Calculated properties

Ga(CO3)F (C2221); r²SCAN+rVV10; volume per atom: 9.5 Å3/atom